In_Al near the a-Al2O3/a-In3GaZn2O8 interface, 0.3 Å deep in the a-Al2O3 layer measured from interface 1, bonded to 4 O by DFT-r2SCAN (remark: one site in one model; one charge is only metastable; the glass itself may hold the carrier; a charge may be bound only by the small cell; the same calculation in HSE06 missed its lab check) → +1/0 CTL referenced to the VBM of amorphous In3GaZn2O8 0.00 eV
near-interfacial O_i defect in an a-HfO2/a-In3GaZn2O8 stack, 4.3 Å from interface 2 in the amorphous In3GaZn2O8 layer, with 2 In and 2 Zn nearest neighbors at charge +2 versus 3 In and 1 Zn at charge -2 by DFT-HSE06 (remark: one site in one model; a metastable level; the glass itself may hold the carrier; the defect moves or rebonds away from this site; this method missed its lab check) → +1/0 CTL referenced to the VBM of amorphous In3GaZn2O8 1.36 eV, (+1/0) charge transition level below the CBM of amorphous In3GaZn2O8 0.90 eV, +1/0 CTL referenced to the VBM of amorphous HfO2 1.50 eV, (+1/0) charge transition level below the CBM of amorphous HfO2 4.06 eV